First-principles data

At the HSE06 level, diffusion of C-site Ga via C vacancies in carbon in #227 (path: the lowest for long-range travel, charge -2) (remark: depends on the cell's size; the same calculation in r2SCAN missed its lab check) shows a lowest principal value of the elastic dipole difference, saddle point minus orientation-averaged ground state (positive = expansive) of -21.0 eV, an intermediate principal value of the saddle-point elastic dipole tensor relative to the orientation-averaged ground state (positive = expansive) of 17.6 eV and a maximum eigenvalue of the elastic dipole difference P_saddle − ⟨Pgs⟩, with ⟨ ⟩ the average over orientations (positive = expansive) of 48.6 eV. According to r²SCAN, As hopping between interstitial positions in 2H-aluminum nitride (path: the lowest for long-range travel, charge -1) (remark: a rival form or path lies close; not checked against measurements) has a lowest principal value of the elastic dipole difference, saddle point minus orientation-averaged ground state (positive = expansive) of -4.9 eV, an intermediate principal value of the saddle-point elastic dipole tensor relative to the orientation-averaged ground state (positive = expansive) of -3.5 eV and a maximum eigenvalue of the elastic dipole difference P_saddle − ⟨Pgs⟩, with ⟨ ⟩ the average over orientations (positive = expansive) of 12.8 eV. At the r²SCAN level, diffusion of Zn-site Cu via Zn vacancies in zincite (zinc(II) oxide) (path: the lowest for long-range travel within one plane, charge -2) (remark: a rival form or path lies close; the supercell may bias an open shell's anisotropy; not checked against measurements) shows a lowest principal value of the elastic dipole difference, saddle point minus orientation-averaged ground state (positive = expansive) of -11.1 eV, an intermediate principal value of the saddle-point elastic dipole tensor relative to the orientation-averaged ground state (positive = expansive) of -4.4 eV and a maximum eigenvalue of the elastic dipole difference P_saddle − ⟨Pgs⟩, with ⟨ ⟩ the average over orientations (positive = expansive) of -0.7 eV. According to r²SCAN, Ag hopping between interstitial positions in 4H-silicon carbide in #186 (path: the lowest for long-range travel within one plane, charge +1) (remark: a rival form or path lies close; not checked against measurements) has a lowest principal value of the elastic dipole difference, saddle point minus orientation-averaged ground state (positive = expansive) of -4.2 eV, an intermediate principal value of the saddle-point elastic dipole tensor relative to the orientation-averaged ground state (positive = expansive) of -0.4 eV and a maximum eigenvalue of the elastic dipole difference P_saddle − ⟨Pgs⟩, with ⟨ ⟩ the average over orientations (positive = expansive) of 11.2 eV. At the r²SCAN level, Ga migration by the interstitial mechanism in diamond-cubic Ge in Fd-3m (path: the lowest for long-range travel, charge +1) (remark: this method missed its lab check) shows a lowest principal value of the elastic dipole difference, saddle point minus orientation-averaged ground state (positive = expansive) of -5.7 eV, an intermediate principal value of the saddle-point elastic dipole tensor relative to the orientation-averaged ground state (positive = expansive) of 6.0 eV and a maximum eigenvalue of the elastic dipole difference P_saddle − ⟨Pgs⟩, with ⟨ ⟩ the average over orientations (positive = expansive) of 6.0 eV. At the GGA-PBEsol level, diffusion of Ga-site Mg via Ga vacancies in α-gallium(III) nitride (path: the lowest for long-range travel within one plane, charge -4) (remark: the pair may not be bound; a rival form or path lies close; not checked against measurements) shows a lowest principal value of the elastic dipole difference, saddle point minus orientation-averaged ground state (positive = expansive) of -11.0 eV, an intermediate principal value of the saddle-point elastic dipole tensor relative to the orientation-averaged ground state (positive = expansive) of -2.7 eV and a maximum eigenvalue of the elastic dipole difference P_saddle − ⟨Pgs⟩, with ⟨ ⟩ the average over orientations (positive = expansive) of 5.2 eV. According to r²SCAN, diffusion of La-site Fe via La vacancies in hexagonal lanthana (path: the lowest for long-range travel within one plane, charge -3) (remark: a rival form or path lies close; the supercell may bias an open shell's anisotropy; not checked against measurements) has a lowest principal value of the elastic dipole difference, saddle point minus orientation-averaged ground state (positive = expansive) of -3.7 eV, an intermediate principal value of the saddle-point elastic dipole tensor relative to the orientation-averaged ground state (positive = expansive) of 2.1 eV and a maximum eigenvalue of the elastic dipole difference P_saddle − ⟨Pgs⟩, with ⟨ ⟩ the average over orientations (positive = expansive) of 10.5 eV. According to r²SCAN, He migration by the interstitial mechanism in rock-salt ZrN in Fm-3m (path: the lowest for long-range travel) (remark: not checked against measurements) has a lowest principal value of the elastic dipole difference, saddle point minus orientation-averaged ground state (positive = expansive) of -6.3 eV, an intermediate principal value of the saddle-point elastic dipole tensor relative to the orientation-averaged ground state (positive = expansive) of 8.5 eV and a maximum eigenvalue of the elastic dipole difference P_saddle − ⟨Pgs⟩, with ⟨ ⟩ the average over orientations (positive = expansive) of 10.7 eV. According to GGA-PBEsol, H hopping between interstitial positions in α-quartz germania (path: the lowest for long-range travel, charge +1) (remark: a rival form or path lies close; not checked against measurements) has a lowest principal value of the elastic dipole difference, saddle point minus orientation-averaged ground state (positive = expansive) of -2.8 eV, an intermediate principal value of the saddle-point elastic dipole tensor relative to the orientation-averaged ground state (positive = expansive) of -0.2 eV and a maximum eigenvalue of the elastic dipole difference P_saddle − ⟨Pgs⟩, with ⟨ ⟩ the average over orientations (positive = expansive) of 1.5 eV. At the r²SCAN level, S hopping between interstitial positions in quartz (silicon dioxide) in #154 (path: the lowest for long-range travel along one line, charge 0) (remark: a rival form or path lies close; not checked against measurements) shows a lowest principal value of the elastic dipole difference, saddle point minus orientation-averaged ground state (positive = expansive) of -4.7 eV, an intermediate principal value of the saddle-point elastic dipole tensor relative to the orientation-averaged ground state (positive = expansive) of -2.6 eV and a maximum eigenvalue of the elastic dipole difference P_saddle − ⟨Pgs⟩, with ⟨ ⟩ the average over orientations (positive = expansive) of 1.9 eV. At the r²SCAN level, diffusion of O-site Cl via O vacancies in alpha-aluminum oxide in #167 (path: the lowest for long-range travel, charge +3) (remark: a rival form or path lies close; the pair may not be bound; not checked against measurements) shows a lowest principal value of the elastic dipole difference, saddle point minus orientation-averaged ground state (positive = expansive) of -5.1 eV, an intermediate principal value of the saddle-point elastic dipole tensor relative to the orientation-averaged ground state (positive = expansive) of 13.2 eV and a maximum eigenvalue of the elastic dipole difference P_saddle − ⟨Pgs⟩, with ⟨ ⟩ the average over orientations (positive = expansive) of 14.5 eV. According to r²SCAN, N migration by the vacancy mechanism in β-Ga2O3 in C2/m (path: the lowest for long-range travel along one line, on O's site, paired with a vacancy of O, charge -1) (remark: a rival form or path lies close; not checked against measurements) has a lowest principal value of the elastic dipole difference, saddle point minus orientation-averaged ground state (positive = expansive) of -1.6 eV, an intermediate principal value of the saddle-point elastic dipole tensor relative to the orientation-averaged ground state (positive = expansive) of 4.8 eV and a maximum eigenvalue of the elastic dipole difference P_saddle − ⟨Pgs⟩, with ⟨ ⟩ the average over orientations (positive = expansive) of 12.6 eV.